Computed values

[GGA-PBEsol] La₂ZnBi₄ (P-4m2, #115): logarithmic mean energy of the phonons that couple, with spin-orbit coupling = 8.6 meV, product of λ and the phonons' mean square energy, with spin-orbit coupling = 38 meV²
[GGA-PBEsol] Nb2Te2S (P21/m): logarithmic mean energy of the phonons that couple, with spin-orbit coupling = 14.8 meV, London penetration depth without defects, with spin-orbit coupling = 117 nm, coherence length without defects, with spin-orbit coupling = 443 nm, product of λ and the phonons' mean square energy, with spin-orbit coupling = 180 meV²